Simulation summary

The band of the Hf-O stretch of OH bonded to Hf (the higher in wavenumber of 2 such; one mode per cell) at the reacting site after the step O-HfCl2(OH)* + H2O → O-HfCl(OH)2* + HCl (earlier: HfCl4 binds at O-H and loses Cl as HCl, then H2O replaces the grafted group's Cl with OH, releasing HCl) on α-cristobalite SiO2(101) surface with 4.9 single silanol groups per nm² (lateral cell size 1.6 nm²) was studied in GGA-PBEsol (remark: such values missed their lab check in r2SCAN+rVV10; the product may have lower forms; less sure, as it couples to atoms that were held), where its harmonic vibrational frequency equals 710 cm-1.